DFT results

## orthorhombic HfCaO<sub>3</sub>, neutral O<sub>i</sub> center, 40 atoms/cell
r2SCAN+D3(BJ)-ATM results
calculated largest eigenvalue gap in the neighborhood of the Fermi level: 4.809 eV
calculated gap between the highest occupied and lowest unoccupied levels: 4.809 eV

## PtV<sub>4</sub> (space group R-3m)
MEAM (force field) results
lowest Γ-point phonon frequency excluding acoustic modes (imaginary reported as negative): 154.0 cm⁻¹

## Pb<sub>3</sub>Zr<sub>5</sub>Sb (space group P6<sub>3</sub>/mcm), In<sub>Pb</sub> center, 1-in-12 replacement
DFT (LDA) results
density of states within about 0.4 eV of the Fermi energy: 0.561 states/eV per atom

## BiBa<sub>2</sub>SbO<sub>6</sub> (space group C2/m)
DFT-PBEsol results
heat of formation: -2.1 eV/atom

## Y<sub>2</sub>SrTe<sub>4</sub> (space group P2/m), neutral V<sub>Sr</sub> center, 28 atoms/cell
DFT-HSE06 results
calculated largest eigenvalue gap in the neighborhood of the Fermi level: 1.562 eV
calculated gap between the highest occupied and lowest unoccupied levels: 0.000 eV

## (100) InTlSe surface (space group C2/m), d<sub>slab</sub> = 10.8 Å
DFT-HSE06 results
remark: doubtful: it includes the strain energy of another functional's geometry
surface formation energy: 0.1 J m⁻²

## CdZn4Se4Te (space group I-4m2)
DFT-PBEsol results
remark: doubtful
average high-frequency dielectric constant: 8.214
direction-averaged n(0): 2.866

## Sc6MnGa5 (space group Immm), (001) surface, 6.9 Å film
DFT-r2SCAN results
work function: 4.1 eV

## ZnNiCoGe (space group F-43m), neutral Ge<sub>Co</sub> center, 32 atoms/cell
DFT-PBEsol results
remark: doubtful
net spin magnetic moment per cell: 0.000 Bohr magnetons

## (100) SnScY surface (space group P4/nmm), d<sub>slab</sub> = 10.9 Å
DFT-r2SCAN results
density of states within about 0.2 eV of the Fermi energy: 1.003 states/eV per atom

## CaAg2Zn2 (space group I4/mmm), Au substituting for Ag, 1 in 10
PET-OMAD-S (machine-learned potential) results
substitution energy: -0.6 eV

## NiMgO<sub>3</sub> (space group R-3)
DFT-PBEsol results
Θ<sub>D</sub> (elastic): 693.3 K